PBEsol on HSE06 geometries gives the (Mg$_{\mathrm{Ga}}$ + Cd$_{\mathrm{Ga}}$) complex in wurtzite GaN (spin-1/2 center with charge -1, near-Cs symmetry) a sum of Cd atomic spin populations of 0.05 electrons, a sum of Ga atomic spin populations of 0.01 electrons, a sum of Mg atomic spin populations of 0.00 electrons and a sum of N atomic spin populations of 0.94 electrons.
HSE06 on r2SCAN geometries predicts that an O atom (bonded to 2 In and 2 Ga; 3.92 Å from the defect) at interstitial H (charge -1; as H on metal; nearest metals Ga at 1.6 Å, Ga at 1.9 Å, Ga at 2.6 Å, Ga at 2.9 Å and Ga at 3.0 Å) in amorphous In-Ga-O with In:Ga = 1:5 (remark: such values missed their lab check; a learned potential made the glass; usually not the lowest form at this charge; the sign means little, as η is near 1) has an oxygen-17 quadrupolar coupling C_Q of 2.70 MHz.
transition-state theory on RPBE with r2SCAN+rVV10's prefactor gives an isolated Ir adatom on Au(111) under 3% biaxial tensile strain (remark: not checked against measurements; the adatom is metastable, as it's lower once it enters or rearranges the surface; functionals disagree on its spin) a k$_{hop}$ per path along the easiest direction (T = 25 °C) of 6.9e+09 s⁻¹, a k$_{hop}$ per path along the easiest direction (T = 100 °C) of 2.3e+10 s⁻¹ and a k$_{hop}$ per path along the easiest direction (T = 250 °C) of 9.4e+10 s⁻¹.
HSE06-D3(BJ)//r2SCAN+rVV10 predicts that the reaction O-H* + AsCl3 → O-AsCl2* + HCl (first ligand exchange) on hydroxylated α-Al$_2$O$_3$(0001), with 15.3 bridging OH per nm² (lateral cell size 1.37 nm²) (remark: not checked against measurements) has a reactant adsorption energy (negative if bound) of -0.95 eV, a reaction energy after byproduct desorption, relative to the separated reactants of -0.48 eV, a reaction energy from isolated reactants to adsorbed products (before desorption) of -1.03 eV and an energy cost of releasing the product molecule from the surface into the gas phase of 0.55 eV.
r2SCAN+rVV10 predicts that the P21/c monoclinic phase of ZrO$_2$ with Pr dopants at 12.5% of cation sites and charge-neutralizing O vacancies at 3.12% of sites (fully relaxed, single Zr$_{28}$Pr$_4$O$_{62}$ SQS) has a mean static k value at fixed strain of 20.3, a smallest principal value of ε$_r$^S (static) of 17.3, an intermediate principal static dielectric constant at constant strain of 21.0 and a largest principal static dielectric constant at fixed strain of 22.6.
PBEsol on r2SCAN geometries predicts that a recoiling P atom in GaP (space group F-43m) (PKA coordinated by 4 Ga, 144-atom supercell, 0 K, recoil direction [0.17 -1 0.01], 48° from the direction to a bonded neighbor, impact parameter 1.6 Å with the Ga atom 4.2 Å ahead, single trajectory, PKA energy 17.2 eV) (remark: not checked against measurements) has an excess energy of the relaxed damaged cell over the undamaged cell of 6.92 eV.
r2SCAN+rVV10 predicts that the reaction Ga(CH3)3(g) → Ga(CH3)2* + CH3* (dissociative adsorption; Ga(CH3)2 goes to the As atom and CH3 to the Ga atom) at two bonded surface atoms (bare Ga and bare As) on clean cation-polar (A) GaAs(111)-2×2 surface (lateral cell area of 1.66 nm²) (remark: not checked against measurements) has an adsorption energy before reaction (negative if bound) of -0.67 eV and an energy of the product relative to the separated reactants of -1.23 eV.
LAK on r2SCAN geometries gives zinc-doped SiGe (F-43m) with a dopant concentration of 3.7×10²⁰ atoms/cm³ (1.56% of the germanium replaced) (ordered alloy phase, periodic dopants in the neutral charge state, undoped r2SCAN lattice vectors, spin-orbit effects omitted) (remark: not checked against measurements) a doping-induced shift of the lowest VBM-derived level of -0.364 eV, a weight of the lowest split VBM level in the spectral function of 21 %, an E$_v$(doped) − E$_v$(undoped) for the second-lowest sublevel of the split edge of 0.189 eV and a weight of the second-lowest split VBM level in the spectral function of 78 %.
one-shot HSE06 on r2SCAN+rVV10 orbitals and geometries predicts that a free-standing 6-cation-layer film of hexagonal P-3m1 La$_2$O$_3$ with (01-11) faces (indexing cell 3.9 × 3.9 × 6.1 Å, surface cell 2×1, NH$_3$ coverage per face: 3 per 55 Å²) (remark: not checked against measurements; some molecules are loosely bound and turn easily; sensitive to the arrangement of H; the k-mesh can miss a band edge) has a mean electron affinity χ of the two faces, referenced to the bulk conduction band minimum of -0.33 eV.
PBEsol on r2SCAN+rVV10 geometries gives a substrate-free ZrO$_2$ film 6 cation layers thick, cut parallel to the (001) plane of the monoclinic P21/c crystal (2x1 cell, bare film, Ge-doped at 1 Zr sites, cell area 54 Å², dopants in the central layers) (remark: not checked against measurements; the doped film is only metastable) a solution energy E$_{sol}$ of Ge from rutile-type GeO$_2$, with release of monoclinic ZrO$_2$ of 0.550 eV per Ge and a magnitude of the dopant-induced change in the vacuum potential step across the slab of 0.14 eV.
r2SCAN meta-GGA predicts that Os$_{\mathrm{In}}$ in bixbyite In$_2$O$_3$ (space group Ia-3) (In site surrounded by 6 O atoms averaging 2.18 Å away, m$_{tot}$(q = +3) = 2 μB, m$_{tot}$(q = +2) = 3 μB, q = +3 not in its ground-state configuration) (remark: one charge would lose its carrier to a band; the host itself traps this carrier about as well; this method missed its lab check) has a (+3/+2) triple donor level above the valence band of -0.10 eV and a (+3/+2) triple donor level below the conduction band of 1.77 eV.
rev-vdW-DF2 predicts that HCOOH adsorbed on Ru(0001) precovered with 1.3 chd per nm² (1.59 nm² cell, chd: 1,3-cyclohexadiene) (remark: this method missed its lab check on clean surfaces; the search may have missed a lower arrangement of the layer) has an adsorption energy ΔE$_{ads}$ (exothermic negative) of -0.77 eV.
DFT-LDA predicts that (Mg, Ta) co-doped monoclinic ZrO$_2$ (P21/c) with 6.25% Mg and 12.5% Ta on the cation sites (fully relaxed, single Zr$_{26}$Ta$_4$Mg$_2$O$_{64}$ SQS) (remark: not checked against measurements) has a smallest pseudocubic lattice constant of 5.054 Å, a second-longest pseudocubic lattice parameter of 5.150 Å and a long-axis lattice parameter of the pseudocubic cell of 5.217 Å.
optB86b-vdW gives monolayer boron phosphide on a polar monolayer of α-In2Se3-type Ga2S3 (2×2 on √3×√3 cells, rotated by 30°, the polar layer strained to fit, the polar layer's dipole towards boron phosphide, which lies on its fourfold side) (remark: not checked against measurements) a valence band maximum with respect to the top-surface vacuum level of -5.296 eV and a conduction band minimum relative to the top vacuum level of -4.379 eV.
r2SCAN meta-GGA gives the (Cu$_{\mathrm{i}}$ + La$_{\mathrm{Hf}}$) complex in monoclinic HfO$_2$ (μ$_{tot}$(q = +2) = 0 μB, μ$_{tot}$(q = +1) = 1 μB, q = +1 in a metastable atomic configuration) (remark: the host also self-traps holes; such energies were too low in their lab check) a vertical valence-band-to-defect transition energy, initial charge +2 of 1.61 eV.
HSE06 hybrid DFT predicts that oxygen vacancy near the a-La$_2$O$_3$/a-SiO$_2$ interface (4.9 Å into a-La$_2$O$_3$ from interface 1, 4 La neighbors, E$_F$ = E$_{VBM}$(a-La$_2$O$_3$), O$_2$ molecule reference) (remark: one site in one model; includes a wider rearrangement of the stack; the carrier is trapped on other atoms nearby; not converged with the cell's size; not checked against measurements) has a ΔE$_f$, charge state -1 of 9.89 eV.
DFT (PBEsol) predicts that non-crystalline Ru$_{30}$Si$_{45}$O$_{25}$ (quenched from the melt) (remark: its elements have begun to separate, so it may depend on the cell's size; a learned potential made the glass) has a DOS(E$_F$) of 0.28 states/(eV atom).
PBEsol ΔSCF on r2SCAN+rVV10 geometries predicts that a Br atom (in Br3Zr; bonded to Zr, and to Zr of the surface) of the adsorbed product of the step O-H* + ZrBr4 → O-ZrBr3* + HBr on hydroxylated monoclinic ZrO$_2$(-111) surface (4.5 bridging OH/nm²) (surface coverage 0.75 nm⁻²) (remark: its lab check passed, but had no case like this; the product may have lower forms) has a binding energy E$_b$ of the bromine 3d5/2 level with respect to the vacuum level of the surface without adsorbates (calibrated to one measured line) of 73.17 eV.
transition-state theory on r2SCAN+rVV10 with rev-vdW-DF2's prefactor predicts that a single Cl atom adsorbed on clean RuO$_2$(110) (remark: this method missed its lab check on barriers; the slab's magnetism may be an artefact) has a k$_{hop}$ per path along the easiest direction (T = 25 °C) of 89 s⁻¹, a k$_{hop}$ per path along the easiest direction (T = 100 °C) of 11000 s⁻¹, a k$_{hop}$ per path along the easiest direction (T = 250 °C) of 2.9e+06 s⁻¹ and a k$_{hop}$ per path along the easiest direction (T = 400 °C) of 6.2e+07 s⁻¹.
PBEsol on HSE06 geometries predicts that the (V$_{\mathrm{Y}}$ + Si$_{\mathrm{Y}}$) complex in cubic Y$_2$O$_3$ (charge -1, spin 1/2, on the Y site with 6 O at a mean 2.28 Å and the Y site with 6 O at a mean 2.28 Å, about C1 symmetry, nucleus: O with 2 Y at 2.19 to 2.21 Å, with the most spin) (remark: this charge is never the stable one) has a ¹⁷O isotropic hyperfine coupling constant of -22.5 MHz, an electron–nuclear dipolar coupling constant T for ¹⁷O (A∥ = A$_{iso}$ + 2T) of -106 MHz, a ¹⁷O quadrupole coupling constant of -12.9 MHz and an atomic spin population (Voronoi partitioning) of 0.745 electrons.
HSE06-D3(BJ)//r2SCAN+rVV10 gives the reaction Sn(NH2)2* + F* + NH3(g) → Sn(NH2)3* + HF(g) at a top Sn atom (originally bonded to 6 F) on SnF4(001) (1.65 nm² cell) (remark: not checked against measurements) a ΔE$_{rxn}$ for the ligand-uptake step of -0.01 eV.
r2SCAN meta-GGA predicts that an additional O atom in a-Cu$_{50}$Ta$_{50}$ (mean across supercells) (remark: not checked against measurements; a learned potential made the glass) has a zero-point correction to the activation energy of permeation (from triplet O2 gas) of 0.01 eV.
r2SCAN with HSE06 band edges predicts that Fe$_{\mathrm{i}}$ in MgZn$_3$Se$_4$ (space group P-43m) (chemically ordered alloy, elemental reservoirs (Δμ$_i$ = 0 for all species)) (remark: a lower state may be missing; not checked against measurements) has a formation energy with the Fermi level at midgap of 2.03 eV and a favoured charge state with the Fermi energy at the middle of the band gap of 1 e.
r2SCAN with half a core hole predicts that an O atom (of a hydroxyl; neighbours Ga at 1.87 Å (which has 4 O), Ga at 1.88 Å (4 O); H at 1.014 Å; 1.01 Å from the defect) at interstitial H (charge +1; as a hydroxyl; nearest metals Ga at 2.3 Å, Ga at 2.4 Å, Ga at 2.7 Å, Ga at 2.8 Å and In at 2.9 Å) in amorphous In-Ga-O with In:Ga = 1:1 (remark: such values missed their lab check; a learned potential made the glass) has an O K-edge XANES onset shift (same atom, with defect minus without) of 2.71 eV and an O K-edge absorption centroid shift relative to the same atom without the defect of 1.76 eV.